MnAlSi in No. 107
functional: HSE06
p-type Fermi surface complexity factor calculated with the HSE06 hybrid functional: 3.4
smallest principal hole effective mass (HSE06): 0.87 m₀
minimum vertical separation between the two highest valence bands near the VBM (HSE06): 0.30 eV
assured hole Fermi surface complexity factor (HSE06): 2.2
assured HSE06 hole DOS effective mass: 2.00 m₀